hydroxylated monoclinic HfO2(001), with 7.6 bridging OH per nm², reaction O-H* + O-Sn(NMe2)3* → (O)2Sn(NMe2)2* + HNMe2 (later ligand exchange; following O-H* + Sn(NMe2)4 → O-Sn(NMe2)3* + HNMe2; the grafted Sn is bonded to two O and one OH of the surface), 1.06 nm² cell
functional: rev-vdW-DF2//r²SCAN+rVV10
remark: not checked against measurements
reaction energy (to the separated products): 0.39 eV
reaction energy (to the adsorbed products, before desorption): -0.69 eV
desorption energy of the gaseous product: 1.08 eV

SiO$_2$ on the (0001) and (000-1) surfaces of 4H-SiC, C atom (bonded to 1 N at 1.62 Å and 4 Si at 1.84 to 1.88 Å; bonded to the added N; 1.7 Å into the 4H-SiC from the interface at the Si face (0001) of 4H-SiC) at a C dangling bond (backed by three Si, a C adatom over a second-layer C) with N in place of the C (charge +2; 0.1 Å into the 4H-SiC from the interface at the Si face (0001) of 4H-SiC) in a stack
functional: PBEsol ΔSCF on HSE06 geometries
remark: atoms' shifts narrowly missed their lab check; one small model of the interface; a final state kept from drawing electrons into an empty level
core-level C 1s binding-energy shift (relative to the mean line inside the 4H-SiC without the defect): 2.24 eV
initial-state part of the C 1s shift (relative to the mean line inside the 4H-SiC without the defect): 2.11 eV
final-state (screening) part of the C 1s shift (relative to the mean line inside the 4H-SiC without the defect): 0.13 eV

near-interface Al vacancy in Al$_2$O$_3$/Al$_{0.25}$Ga$_{0.75}$N(0001), interface 1: Ga-polar Al$_{0.25}$Ga$_{0.75}$N(0001) against Al$_2$O$_3$, site 3.4 Å into Al$_{0.25}$Ga$_{0.75}$N with 4 N neighbours
functional: TASK
remark: one site in one model; the defect moves or rebonds away from this site; the same calculation in HSE06 missed its lab check
effective correlation energy U (charge +3): 1.53 eV

MgO (100) surface, no adsorbates, ligand transfer O* + SOF2 → O-SOF* + F*, which hands F to a top Mg atom (originally bonded to 5 O), lateral cell area of 1.41 nm²
functional: HSE06-D3(BJ)//r²SCAN+rVV10
remark: not checked against measurements; a halogen has also taken the site of a surface O; its electronic state is in doubt; other bonds change too
reaction energy (from the separated reactants to the product): -1.01 eV

adsorbate-free Ni(111) surface, ordered monolayer of the carboxylic acid C11H5F17O2 (R-COOH → RCOO* + ½ H2, R = 1H,1H,2H,2H-perfluorodecyl), surface density 2.75 molecules per nm², 1 in each cell
functional: rev-vdW-DF2
remark: this kind of calculation missed its lab check
monolayer thickness (from the uncoated surface's top atom to the molecules', not counting H): 13.2 Å

subsurface interstitial H under the Si-terminated ZrSi2(021) surface, axes c < a < b, the most weakly bound atom of an adsorbed layer of 9.8 H atoms/nm² (6 per cell), with the others left on the surface, most stable site up to 2.58 Å deep
functional: BEEF-vdW on rescaled rev-vdW-DF2 geometries
remark: the same calculation in rev-vdW-DF2 missed its lab check on pure metals
energy relative to H on the surface: 1.05 eV

zinc-blende indium(III) antimonide (F-43m, no. 216), point defect Nb$_{\mathrm{In}}$
functional: r²SCAN+rVV10 with HSE06 band edges
remark: a charge may not be stable; this method missed its lab check
lowest stable charge: 0.00 e

amorphous mixed oxide of indium, gallium and zinc in the atomic proportions 2:1:1, O atom (bonded to 1 In, 1 Ga and 2 Zn; 3.90 Å from the defect) at interstitial H (charge -1; as a hydroxyl; nearest metals Ga at 2.2 Å, Zn at 2.3 Å, In at 2.4 Å, In at 3.0 Å and In at 3.0 Å)
functional: HSE06 on r²SCAN geometries
remark: such values missed their lab check; a learned potential made the glass; it may ionize in a larger cell; metals trap two of the electrons, and in HSE06 such forms are almost never as stable as charge +1
quadrupole coupling C_Q of ¹⁷O: 3.53 MHz

N on O's site near the interface of amorphous Al2O3 on amorphous InGaZnO4, 6.5 Å into the amorphous InGaZnO4 from interface 1
functional: HSE06
remark: one site in one model; shallow levels aren't counted; includes a wider rearrangement of the stack; a more oxidized form may be more stable; its depth differs with its charge
stable charge with the Fermi level at the VBM of amorphous InGaZnO4: 5 e

the gas-phase dissociation Mn(CF3)(CO)5 → Mn(CO)5 + CF3
functional: ωB97M-V//ωB97X-D3(BJ)
remark: not checked against measurements; far from the other functionals
bond dissociation energy at 0 K: 2.68 eV

O2 adsorbed on Rh(111) precovered with 2.5 Me-amd per nm², 1.57 nm² cell, Me-amd: N,N'-dimethylacetamidinate
functional: rev-vdW-DF2
net Bader charge on the adsorbate: -0.85 e
work function change on adsorption: 0.11 eV
highest harmonic wavenumber of the adsorbate: 643 cm-1

barium interstitial in amorphous Si$_2$N$_2$O, Fermi level in the centre of the gap
functional: r²SCAN+rVV10 on r²SCAN geometries
remark: not checked against measurements; a learned potential made the glass; no lower charge was tried; the guest binds to a flaw of the glass in some cells
most stable charge state: 0.00 e

perovskite-type BaTiO$_3$ in which tantalum replaces 1 of the titanium atoms and nitrogen replaces 1 of the oxygen atoms in 8 formula units, most stable configuration found, cell and ions fully relaxed, Cm symmetry
functional: r²SCAN+rVV10
remark: not checked against measurements
share of O in the valence band edge: 0.54
share of N in the valence band edge: 0.36
share of Ta in the valence band edge: 0.06
share of Ti in the conduction band edge: 0.80
share of Ta in the conduction band edge: 0.12
share of O in the conduction band edge: 0.07

restructured C54 TiSi$_2$(001) with 15.3 N nm⁻² adsorbed on the initially bare surface, lateral cell area of 1.57 nm²
functional: r²SCAN+rVV10
remark: a rebuilt layer, which a real surface needn't reach; from a provisional projection
mean N-Ti ICOHP (added N bonded to 2 Si and 1 Ti): -4.01 eV
mean N-Ti bond order ICOBI (added N bonded to 2 Si and 1 Ti): 0.73
mean N-Si ICOHP (added N bonded to 2 Si and 1 Ti): -8.57 eV
mean N-Si bond order ICOBI (added N bonded to 2 Si and 1 Ti): 0.84

the reaction H2* + Cl* → HCl* + H* on Si-terminated MnP-type RhSi(011) (axes b < a < c) precovered with 8.8 Cl per nm², 1.58 nm² cell
functional: optB88-vdW//rev-vdW-DF2
remark: the same calculation in rev-vdW-DF2 missed its lab check on clean surfaces' barriers; it binds differently on the clean surface
energy of the transition state less that on the clean surface, both relative to the gas: 0.55 eV

bilayer of WSiGeN4 (N-Si-N-W-N-Ge-N from the bottom) on WSi2N4 in AbBcBbA CbBaBbC stacking, atomic planes listed from the bottom, A/B/C for anions, layers strained to share one in-plane unit cell
functional: HSE06 on r²SCAN+rVV10 geometries
remark: not checked against measurements
computed band gap: 2.44 eV